Calculated properties

DFT-r2SCAN predicts that a neutral H interstitial in Pt5GaAs (space group P4/mmm) (28-atom cell) has an electronic DOS in a window of about ±0.4 eV centered on the Fermi energy of 0.288 states/eV per atom.
r2SCAN+D3(BJ) gives Se_Te (6-fold site) in Bi2Te3-type In2Te3 (1/21 substitution) an electronic DOS in a window of about ±0.4 eV centered on the Fermi energy of 0.293 states/eV per atom.
DFT (LDA) predicts that B_C in Mo2AlC (space group No. 160) (B doping level: 14.3%) has an electronic DOS in a window of about ±0.4 eV centered on the Fermi energy of 0.558 states/eV per atom.
DFT-r2SCAN predicts that CrPt7 (space group No. 2) has an electronic DOS in a window of about ±0.4 eV centered on the Fermi energy of 1.163 states/eV per atom, a spin polarization near the Fermi level of 30.06 % and a highest spin magnetic moment among all atomic sites of 2.994 μ_B.
BEEF-vdW gives Al substituting for As (site 1 of 3) in Sr2AuCu3As4 (space group P-4m2) (1 in 16) an electronic DOS in a window of about ±0.4 eV centered on the Fermi energy of 0.335 states/eV per atom.
DFT-HSE06 gives V_Al^{×} (next to 9 Al and 2 Ni) in RuNiAl12 (space group No. 38) (simulation box of 28 atoms) an electronic DOS in a window of about ±0.4 eV centered on the Fermi energy of 0.273 states/eV per atom.
r2SCAN+SOC gives Ta_Y in MgYAg6 (space group No. 12) (1/4 substitution) an electronic DOS in a window of about ±0.4 eV centered on the Fermi energy of 0.345 states/eV per atom.
BEEF-vdW predicts that LaYRu2Zn (space group No. 44) has an electronic DOS in a window of about ±0.4 eV centered on the Fermi energy of 0.817 states/eV per atom.
DFT-PBEsol predicts that Cu_Fe in WFePd6 (space group No. 123) (1/4 substitution) has an electronic DOS in a window of about ±0.4 eV centered on the Fermi energy of 0.799 states/eV per atom, a spin polarization near the Fermi level of -39.20 %, a net spin magnetic moment per cell of 13.03 μ_B and a highest spin magnetic moment among all atomic sites of 3.379 μ_B.
DFT-PBEsol gives CoPt3Cu4 (space group C2) (remark: doubtful: it relaxed to a cell whose proportions differ from the given one's by over 8%) an electronic DOS in a window of about ±0.4 eV centered on the Fermi energy of 0.888 states/eV per atom, a spin polarization near the Fermi level of -46.59 % and a highest spin magnetic moment among all atomic sites of 1.738 μ_B.
AM05 gives In_Al (next to 8 Al and 4 Nb) in Ti2NbAl5 (space group No. 139) (1/25 substitution) an electronic DOS in a window of about ±0.4 eV centered on the Fermi energy of 0.621 states/eV per atom.
r2SCAN+rVV10 predicts that V_Y^{×} in YScB4 (space group No. 191) (simulation box of 24 atoms) has an electronic DOS in a window of about ±0.4 eV centered on the Fermi energy of 0.242 states/eV per atom.
AM05 gives Mg2Cd2S3Se (space group No. 123) an electronic DOS in a window of about ±0.4 eV centered on the Fermi energy of 0.095 states/eV per atom, a polycrystalline shear modulus in the Voigt-Reuss-Hill approximation of 43.46 GPa, a VRH-averaged elastic modulus E of 109.2 GPa, a C11 of 142.0 GPa, a C12 of 40.09 GPa and a C13 of 40.57 GPa.
HSE12s predicts that Au5Ag6Sn (space group No. 71) has an electronic DOS in a window of about ±0.4 eV centered on the Fermi energy of 0.242 states/eV per atom.
AM05 predicts that Ba2SnBiO6 (space group No. 225) has an electronic DOS in a window of about ±0.4 eV centered on the Fermi energy of 0.105 states/eV per atom.
DFT-HSE06 gives V_La^{×} (8-fold site) in Mg3La4Zn (space group No. 123) (simulation box of 32 atoms) an electronic DOS in a window of about ±0.4 eV centered on the Fermi energy of 0.878 states/eV per atom.
mBEEF predicts that a neutral As vacancy in YScAsSe (space group R3m) (28-atom cell) has an electronic DOS in a window of about ±0.4 eV centered on the Fermi energy of 0.510 states/eV per atom.
r2SCAN+rVV10 gives V_Zn^{×} (site 3 of 3) in PdZn3 (space group No. 12) (simulation box of 32 atoms) an electronic DOS in a window of about ±0.4 eV centered on the Fermi energy of 0.294 states/eV per atom.
vdW-DF3-opt1 gives Sr3Pt7Au2 (space group No. 12) an electronic DOS in a window of about ±0.4 eV centered on the Fermi energy of 0.523 states/eV per atom.
DFT-HSE06 predicts that LaSc2Ga2 (space group No. 139) has an electronic DOS in a window of about ±0.4 eV centered on the Fermi energy of 0.618 states/eV per atom.
DFT (LDA) predicts that HfNb11Mn8Ru4 (space group No. 139) has an electronic DOS in a window of about ±0.4 eV centered on the Fermi energy of 0.876 states/eV per atom.
BEEF-vdW predicts that Pd_Ru in LaRu2Ga2 (space group No. 139) (1/10 substitution) has an electronic DOS in a window of about ±0.4 eV centered on the Fermi energy of 0.671 states/eV per atom.
DFT (LDA) predicts that a neutral S-on-Sn antisite in VSnS3Te (space group P3m1) (24-atom cell) has an electronic DOS in a window of about ±0.4 eV centered on the Fermi energy of 0.459 states/eV per atom, a spin polarization near the Fermi level of 66.12 %, a net spin magnetic moment per cell of 4.557 μ_B and a highest spin magnetic moment among all atomic sites of 1.462 μ_B.
DFT-HSE06 predicts that Al_Si (next to 3 Co and 6 Zr) in ZrCoSi (space group No. 11) (1/12 substitution) (remark: doubtful: the average over energy may be far from the value at the Fermi level itself, and can even change the other way) has an electronic DOS in a window of about ±0.4 eV centered on the Fermi energy of 0.452 states/eV per atom.
DFT-PBEsol gives MgNi2O4 (space group No. 141) an electronic DOS in a window of about ±0.4 eV centered on the Fermi energy of 0.505 states/eV per atom, a spin polarization near the Fermi level of 89.50 % and a highest spin magnetic moment among all atomic sites of 0.766 μ_B.
DFT-PBEsol gives W_Ru in pyrite-type RuO2 (1/8 substitution) an electronic DOS in a window of about ±0.4 eV centered on the Fermi energy of 0.592 states/eV per atom.
BEEF-vdW gives ScFeCo2Sb2 (space group No. 31) an electronic DOS in a window of about ±0.4 eV centered on the Fermi energy of 0.500 states/eV per atom, a spin polarization near the Fermi level of 39.95 % and a highest spin magnetic moment among all atomic sites of 2.697 μ_B.
DFT-r2SCAN gives V_Ni^{×} in Li2NiO6I (space group No. 146) (simulation box of 40 atoms) an electronic DOS in a window of about ±0.4 eV centered on the Fermi energy of 0.182 states/eV per atom, a net spin magnetic moment per cell of 0.000 μ_B and a highest spin magnetic moment among all atomic sites of 0.000 μ_B.
MS0 gives I_Se (site 2 of 2) in Y8GaSe4S3 (space group No. 166) (1/8 substitution) an electronic DOS in a window of about ±0.4 eV centered on the Fermi energy of 0.348 states/eV per atom.
DFT-r2SCAN predicts that Si substituting for Ge in PuGe3 (space group Pm-3m) (16.7% Si) (remark: not the ground state) has an electronic DOS in a window of about ±0.4 eV centered on the Fermi energy of 0.892 states/eV per atom, a spin polarization near the Fermi level of 43.62 %, a net spin magnetic moment per cell of 9.681 μ_B and a highest spin magnetic moment among all atomic sites of 4.852 μ_B.
r2SCAN+SOC predicts that In_Ge in Ti5GeSb2 (space group No. 15) (1/4 substitution) has an electronic DOS in a window of about ±0.4 eV centered on the Fermi energy of 0.820 states/eV per atom.
r2SCAN+rVV10 predicts that PdPtNi4B2 (space group No. 38) has an electronic DOS in a window of about ±0.4 eV centered on the Fermi energy of 0.708 states/eV per atom.